Computed values

Crystal  Symmetry  Case  Theory  Remark  Result
monoclinic HfO2  -  Au replacing Hf (Au_Hf), charge state -3, off-site Au (interstitial–vacancy-like), free-carrier scattering neglected, defect concentration 1×10²⁰ cm⁻³, directionally averaged  HSE06 (partly with r2SCAN force constants) + T-matrix and Boltzmann transport  the same calculation in r2SCAN missed its lab check on dopants that give free carriers; the host's anharmonic force constants fit less well than usual  lattice thermal conductivity κ_L at 300 K in the mass-only approximation for defect scattering 13.0 W/mK
4H-SiC  P63mc  Sc on Si's site next to a vacancy of Si, on the quasi-cubic site of Si and the quasi-cubic site of Si, net spin 1 μB at charge 0 and 2 μB at charge -1  DD-r2SCAN  the same atoms are lower as another defect; the spin is unsure; may be a broken-symmetry spin state  transition level ε(0/-1) measured from the VBM 1.32 eV; transition level ε(0/-1) measured down from the CBM 2.18 eV
reaction Ir(cod)(Cp)* → Ir(cyclo[CCH2CH2CHCHCH2CH2CH])(Cp)* + H* on Ir(211) precovered with 1.6 (Cp) per nm²  -  1.82 nm² cell, cod: 1,5-cyclooctadiene  RPBE//rev-vdW-DF2  the barrier may be far too high, as the path may not begin at the reactant's lowest pose; the clean surface was searched harder than the layer  TS energy shift, covered minus clean surface, gas-referenced 1.17 eV
SnS2  P-3m1, No. 164  1T, (0001)[1-100] shear, other stresses relaxed  optB88-vdW  not checked against measurements; the indices depend on the axes' setting, which may be turned 180° about c from the usual one  γ_eng at τ_peak 8.8 %
surface reaction MoO2F2_ads → MoOF2_ads + O_ads on Mo(110) with 14.3 × 10¹⁴ cm⁻² of preadsorbed Zn  -  cell cross-section 1.12 nm^2  RPBE//rev-vdW-DF2  the barrier may be too high, as the path starts above the reactants' lowest state; the clean surface was searched harder than the layer  TS energy shift, covered minus clean surface, gas-referenced 3.73 eV
SiO2 film on the Si(001) substrate  -  O atom (bonded to 2 Si at 1.64 Å with an angle of 145°; 5.0 Å from the defect's centre; 0.7 Å into the Si from the interface) at P on Si's site with added H (charge 0; 3.2 Å into the Si from the interface) in a stack  HSE06 ΔSCF  atoms' shifts narrowly missed their lab check; one small model of the interface; includes this model's interface dipole  O 1s CLS vs. mean BE inside defect-free a-SiO2 -1.32 eV
amorphous InGaZnO4 of low density (4.75 g/cm³)  -  Zn atom (bonded to 4 O; 3.41 Å from the defect) at an O vacancy holding two H (charge 0; as two H on metals; the missing O was bonded to 1 In and 3 Zn; nearest metals Zn at 1.8 Å, In at 1.9 Å, Zn at 2.0 Å, Zn at 3.2 Å and Zn at 3.2 Å)  LAK on r2SCAN geometries  such values missed their lab check; a learned potential made the glass; includes a lasting rearrangement of the glass  ⁶⁷Zn quadrupole coupling constant (C_Q) 27.5 MHz
hexagonal La2O3  P-3m1  Sb on La's site, net spin 0 μB at charge +2 and 1 μB at charge +1, in a metastable form at charge +2  HSE06 + one-dimensional multiphonon theory  one charge is never the lowest (negative U); from an extrapolated curve; other routes probably dominate; such values missed their lab check badly, and real capture can be far faster  direct multiphonon-emission cross section for conduction-band electron capture at 300 K, q = +2 9e-20 cm²; direct multiphonon-emission cross section for conduction-band electron capture at 150 K, q = +2 2.9e-21 cm²; direct multiphonon-emission cross section for conduction-band electron capture at 450 K, q = +2 1e-18 cm²; nonradiative electron capture coefficient at 300 K, direct multiphonon emission, for a center initially in charge state +2 1e-12 cm³/s; E_a of the electron capture cross section around 300 K, defect initially in charge state +2 0.15 eV
MgO  Fm-3m  Ga on Mg's site next to interstitial H, charge +1, spin 1/2, about C4v symmetry, nucleus: O with 1 H at 1.03 Å and 5 Mg at 1.93 to 2.18 Å, 1.03 Å from the atom with the most spin  r2SCAN on HSE06 geometries  this charge is never the stable one  ¹⁷O quadrupolar coupling constant C_Q -5.08 MHz; site spin magnetisation (Voronoi-cell integration) 0.156 electrons
O interstitial near the amorphous Al2O3/amorphous In3GaZn2O8 interface  -  on the a-Al2O3 side, 1.3 Å from interface 1, bonds: 2 O at charge +2, 3 Al at charge -2  HSE06  one site in one model; includes a wider rearrangement of the stack; not converged with the cell's size; its depth differs with its charge; this method missed its lab check  defect effective U parameter centered on charge state +1 1.41 eV
(10-10) surface of AlN with one OH group bonded to each outermost aluminum and one hydrogen atom to each outermost nitrogen  -  band of the bend of OH bonded to Al (2 modes per cell) at the reacting site after the step O-H* + HfCl4 → O-HfCl3* + HCl, supercell cross-section 0.9 nm²  rev-vdW-DF2  the product may have lower forms  intensity-weighted mean harmonic frequency 695 cm^-1
bare monoclinic ZrO2(-111)  -  surface Zr atom (bonded to 6 O, and to 2 Br of the adsorbate; 1.3 Å below the adsorbate-free surface's top heavy atom) beside reacted Br2 (split into Br (on Zr) and Br (on O and Zr)), coverage 0.75 per nm²  HSE06 ΔSCF on r2SCAN+rVV10 geometries  its lab check passed, but had no case like this; its calibration, in a metal, may not carry over; other products may be lower; less sure for a transition metal in a compound  BE(Zr 3d5/2) relative to E_vac of the surface prior to adsorption (single-line experimental calibration) 186.79 eV
the gas-phase ligand exchange Sc(CH3)Br2 + Al(CH3)3 → Sc(CH3)2Br + Al(CH3)2Br  -  -  ωB97M-V//ωB97X-D3(BJ)  not checked against measurements  ΔH of reaction at 298 K 55.6 kJ mol⁻¹; ΔG of reaction at 100 °C and 1 bar 48.4 kJ mol⁻¹; ΔG of reaction at 200 °C and 1 bar 46.4 kJ mol⁻¹; ΔG of reaction at 300 °C and 1 bar 44.3 kJ mol⁻¹; ΔG of reaction at 400 °C and 1 bar 42.1 kJ mol⁻¹
W at the Σ17 (410)[001] symmetric tilt grain boundary in fcc Cu  -  solute coverage 1.26 atoms/nm²  RPBE  the same calculation in r2SCAN missed its lab check  minimum segregation energy over all sites, relative to the most stable bulk Cu site (negative if bound) -0.39 eV
PtF6 adsorbed on Si-terminated PtSi(011) (axes b < a < c) precovered with 5.7 I per nm²  -  cell cross-section 1.58 nm^2  RPBE//rev-vdW-DF2  the same calculation in rev-vdW-DF2 missed its lab check on clean surfaces; the surface itself rearranges; includes a transfer of charge that depends on the cell, and is probably overstated; an adsorbed state may be short-lived; only a state on top of the layer, and a chemisorbed one may have been missed  surface binding energy of the adsorbate, E_b (negative if bound) -1.46 eV
polar orthorhombic ZrO2 with Ce substituting for 6.25% of the cations  -  Zr30Ce2O64 SQS (one configuration), (111) film strained biaxially by +1%, collective polarization reversal with role reversal of polar and spacer layers  LDA  not checked against measurements  ferroelectric switching barrier 24.2 meV per formula unit; energy of the switched state referenced to the as-built state, dopants staying on the same sites 0.0 meV per formula unit; P_s along c (ΔP/2) 50.9 μC/cm2
gas-phase reaction Mg(Me-amd)2 + H2O → Mg(OH)(Me-amd) + HMe-amd  -  Me-amd: N,N'-dimethylacetamidinato  transition-state theory on ωB97M-V//PBE0-D3(BJ)  not checked against measurements; the saddle lies below the separated products; the reactants first form a complex; the barrier from the reactants' complex may be much higher  log10 k_eff (s⁻¹) per molecule at 100 Pa co-reactant pressure and 200 °C 4.7; log10 k_eff (s⁻¹) per molecule at 100 Pa co-reactant pressure and 300 °C 5.7; log10 k_eff (s⁻¹) per molecule at 100 Pa co-reactant pressure and 400 °C 5.7
amorphous Ga2O3  -  Ga atom (bonded to 5 O; 3.94 Å from the defect) at an O vacancy holding two H (charge +2; as one H on metal and a hydroxyl; the missing O was bonded to 3 Ga; nearest metals Ga at 1.9 Å, Ga at 2.3 Å, Ga at 2.5 Å, Ga at 2.7 Å and Ga at 2.9 Å)  r²SCAN  such values missed their lab check; a learned potential made the glass  NQCC C_Q for Ga-71 -7.2 MHz; electric field gradient asymmetry parameter 0.20
(0001) face of beta-Si3N4 carrying 6.0 NH2 sites and 6.0 NH sites per nm²  -  band of the rock of NH2 bonded to Si (2 modes per cell) at the reacting site before the step N-H* + SiMe3Cl → N-SiMe3* + HCl, supercell cross-section 1.5 nm²  PBEsol  not checked against measurements  out-of-plane IR intensity per cell 1.4 km/mol
elementary step RuCl2(CO)3* → RuCl2(CO)2* + CO* on Ru(0001) at an Zn precoverage of 15.7 nm⁻²  -  cell cross-section 1.02 nm^2  RPBE//rev-vdW-DF2  -  transition-state level on the energy profile, with the gas-phase reactant as zero 0.70 eV; TS energy shift, covered minus clean surface, gas-referenced 3.20 eV
the aqueous cleavage of the Si-O bond of SiF-O at a corner of the cube Si8O12, whose other corners bear H (a cluster model of SiO2) by OH⁻  -  3 further explicit waters, etchant at 1 mol/L, associative path  LC-ωPBE-D3(BJ)/SMD//B3LYP-D4  this method missed its lab check; the change with temperature is unreliable  log10(k_Eyring/s⁻¹) per bond at 80 °C with 1 mol/L etchant 2.2
reaction of In(CH3)3 with PH3 to form In(CH3)2(PH2) and CH4 in the gas phase  -  -  transition-state theory with Eckart tunneling on ωB97M-V//ωB97X-D3(BJ)  this method missed its lab check on rates  high-pressure-limit log₁₀(reaction efficiency per collision) at 100 °C -20.7; high-pressure-limit log₁₀(reaction efficiency per collision) at 200 °C -17.4; high-pressure-limit log₁₀(reaction efficiency per collision) at 300 °C -15.2; high-pressure-limit log₁₀(reaction efficiency per collision) at 400 °C -13.5
amorphous In-Zn oxide (In:Zn = 1:1)  -  O atom (bonded to 3 In and 1 Zn; 2.75 Å from the defect) at interstitial H (charge +1; as a hydroxyl; nearest metals In at 2.6 Å, In at 2.7 Å, In at 2.8 Å, Zn at 3.0 Å and In at 3.1 Å)  r²SCAN  not checked against measurements; a learned potential made the glass; without the cell's charged background, about 0.2 eV higher per unit of positive charge; with the core hole its sign may differ  initial-state O 1s core-level binding energy shift relative to the O average in the defect-free film 0.11 eV; O 1s binding energy shift in the initial-state approximation, relative to the same atom without the defect 0.17 eV
OsAl  Pm-3m, No. 221  freestanding 1.12 nm (111) film, conduction along [10-1] at 300 K, 13 layers of atoms, each face ending in aluminum  PBEsol + non-self-consistent spin-orbit coupling on rescaled r2SCAN geometries  not checked against measurements  ballistic conductance divided by width (G_b/W) 9.91 G₀/nm; specific ballistic conductance G_b/A 0.683 ×10¹⁵ S/m²; conductance per unit cross section relative to bulk in the ballistic limit 0.547; relative conductivity σ/σ_bulk (constant-τ approximation, same τ for both) 0.278
zincblende BP  F-43m, No. 216  Cd replacing B (Cd_B)  G₀W₀@r2SCAN + r2SCAN relaxation energies  not converged with the cell's size; not checked against measurements  transition level ε(+1/0) measured from the VBM 0.33 eV; transition level ε(0/-1) measured from the VBM 0.82 eV
F on N's site with added H near the interface of Al2O3 on GaN(0001)  -  0.4 Å into the GaN from interface 1, the Ga face, (0001), of GaN against Al2O3  HSE06  one site in one model; includes a wider rearrangement of the stack; not checked against measurements  binding energy of H relative to a free H atom (positive if bound), charge state 0 before and after binding 1.17 eV; binding energy of H relative to a free H atom (positive if bound), charge state -1 before and after binding 2.30 eV; H binding energy E_b (free-atom reference, positive if bound, E_F at the GaN CBM) 1.81 eV
transition structure for CoH2(CH3)(PF3)3 formation from CoH(PF3)3 and CH4 by gas-phase oxidative addition  -  on the singlet surface  ωB97X-D3(BJ)  -  absolute frequency of the imaginary mode 716 cm^-1; Hirshfeld charge of the first reactant fragment 0.02 e
elementary step CH3CO* → CH3* + CO* on Rh(111) at an O precoverage of 11.9 nm⁻²  -  cell cross-section 1.01 nm^2  RPBE//rev-vdW-DF2  -  E_a from the adsorbed reactant 1.37 eV; transition-state energy relative to the separately adsorbed products 1.78 eV; TS energy shift, covered minus clean surface, gas-referenced 0.97 eV
CdTe (F-43m) with P on 3.12% of the Te sites (4.5×10²⁰ cm⁻³)  -  periodic array of neutral dopants, at the undoped r2SCAN+rVV10 lattice, no spin-orbit coupling  HSE06 on r2SCAN geometries  not checked against measurements  Fermi-surface band velocity as a fraction of the undoped band's, corrected for folding by the dopant superlattice 0.99; unfolded spectral weight at the Fermi wave vector k_F 95 %; proportion of the band's wavefunction weight on P sites at E = E_F 4.5 %; contribution of the replaced host atom to the band at the Fermi surface before doping 2.7 %
InP  F-43m, No. 216  substitutional Si on the P site at a perfect screw dislocation, Burgers vector 1/2⟨110⟩, line along ⟨110⟩, core structure: glide set, reconstructed with a double period, one defect per 16.7 Å of line  r²SCAN  this method missed its lab check in Si; the core shifts or is rebuilt, so it depends on the defects' spacing  binding energy to the dislocation (positive = attractive) at a Fermi level 0.25 eV above the VBM 1.23 eV; binding energy to the dislocation (positive = attractive) at a Fermi level 0.93 eV above the VBM 0.65 eV
reaction of Hf(NH2)2I2 with NH3 to form Hf(NH2)3I and HI in the gas phase  -  -  collision-limit rate theory on CCSD(T)//ωB97X-D3(BJ)  the same calculation in ωB97M-V missed its lab check on rates; no saddle was found, and the real rate may be far lower; a second search found a slower path, over a saddle  upper-bound log₁₀[k_∞(100 °C)/(cm³ molec⁻¹ s⁻¹)] -20.7; upper-bound log₁₀[k_∞(200 °C)/(cm³ molec⁻¹ s⁻¹)] -18.3; upper-bound log₁₀[k_∞(300 °C)/(cm³ molec⁻¹ s⁻¹)] -16.6; upper-bound log₁₀[k_∞(400 °C)/(cm³ molec⁻¹ s⁻¹)] -15.4
Pca2_1 ZrO2 with 12.5 cat.% Al filling consecutive cation layers one by one along the a axis and compensating V_O on 3.12% of O sites  -  Pbcm-mediated uniform switching, O displaced through the metal planes, Zr28Al4O62 supercell, no external stress  r2SCAN+rVV10  this method missed its lab check; the polar phase is strongly distorted; real films switch at far lower fields  intrinsic E_c from the steepest slope of the path (forward) 25.2 MV/cm; backward intrinsic coercive field (maximum-slope estimate from the switching path) 14.5 MV/cm